{"formula": "Hf3Zr3NiSn2", "sg": "P-62m", "xc": "DFT-r2SCAN", "mean interband ε2 from 800 to 2500 nm": 26}
{"formula": "tetragonal Sr₂Zn₃SnGe₄", "sg": "P4̄m2", "xc": "DFT-r2SCAN", "mean Bader charge (Sr) [e]": 1.41, "mean Bader charge (Zn) [e]": 0.06, "mean Bader charge (Sn) [e]": 0.04, "mean Bader charge (Ge) [e]": -0.77}
{"formula": "orthorhombic Eu₃OsO₇", "sg": "Cmcm", "xc": "DFT-r2SCAN", "electrons per atom (filled shells, Eu 5d)": 1.1, "band centre from the Fermi level (filled shells, Eu 5d) [eV]": -3.71, "electrons per atom (filled shells, Eu 4f)": 6.3, "band centre from the Fermi level (filled shells, Eu 4f) [eV]": -1.25, "electrons per atom (filled shells, Os 5d)": 5.2, "band centre from the Fermi level (filled shells, Os 5d) [eV]": -4.70}
{"formula": "tetragonal BaPtZnSn₂", "sg": "P4/nmm", "xc": "DFT-r2SCAN", "elastic constant (C11) [GPa]": 113, "elastic constant (C12) [GPa]": 34.4, "elastic constant (C13) [GPa]": 54.5, "elastic constant (C33) [GPa]": 105, "elastic constant (C44) [GPa]": 28.5, "elastic constant (C66) [GPa]": 29.0}